DFT results

Compound  Symmetry  Case  Functional  Result
ScZrGe₂  Amm2  -  r2SCAN+rVV10  bulk modulus B 116 GPa
Sr₂MnFe₃As₄(001)  P4₂/mcm  -  DFT-r2SCAN  work function Φ 1.26 eV
Ag₂SiAs₂  I4̄2d  Vac_Ag⁰ defect  r2SCAN+rVV10  change in net magnetic moment per vacancy 0.00 μB
KGaOS  Cmcm  -  r2SCAN+rVV10  volume 18.8 Å³/atom